GGA-PBEsol gives NbS₂ in I4₁/a a formation enthalpy of -0.96 eV per atom. In experiments on NbS2 (phase not stated), the formation enthalpy is -356 kJ/mol (298.15 K). GGA-PBE predicts that Tb₃Ni₆Ga₂ in Im-3m has a formation enthalpy of -0.54 eV per atom. SCAN gives InAlPSb in R3m (remark: doubtful: it includes the strain energy of another functional's geometry) a formation enthalpy of -0.24 eV per atom. GGA-PBE predicts that MnPtP in P-62m has a formation enthalpy of -0.36 eV per atom. AM05 predicts that CuNi₇ in Fm-3m (remark: doubtful: it includes the strain energy of another functional's geometry) has a formation enthalpy of 0.01 eV per atom. DFT-LDA predicts that Ga₄SeS₃ in P3m1 has a formation enthalpy of -0.67 eV per atom. GGA-PBE gives TiCo₂Pd in P4mm a formation enthalpy of -0.17 eV per atom. GGA-PBE gives Sc₆InB₂Sb in P4/mmm (remark: doubtful: it includes the strain energy of another functional's geometry) a formation enthalpy of -0.58 eV per atom. rSCAN gives TiWCu₃Ni₃ in Pmm2 (remark: doubtful: it includes the strain energy of another functional's geometry) a formation enthalpy of 0.12 eV per atom. r²SCAN predicts that La₂ScYO₆ in P2₁/c has a formation enthalpy of -3.79 eV per atom. GGA-PBEsol gives Li₃SbO₄ in I4/mmm a formation enthalpy of -1.85 eV per atom. GGA-PBE gives Co3O4 in Fd-3m (remark: not the ground state) a formation enthalpy of -1.05 eV per atom. Experimentally, it has a formation enthalpy of -887.6 kJ/mol (298 K). MACE-MPA-0 (machine-learned potential) predicts that MnFe₂Ni₃ in C2/m has a formation enthalpy of 0.02 eV per atom. DFT-LDA gives Ga₂Al₃PAs₄ in I-4m2 (remark: doubtful: it includes the strain energy of another functional's geometry) a formation enthalpy of -0.45 eV per atom. MACE-MPA-0 (machine-learned potential) predicts that HfZr2SnSe8 in I-4 has a formation enthalpy of -0.90 eV per atom. GGA-PBE gives In₄AsSb₃ in Cmmm a formation enthalpy of 0.10 eV per atom.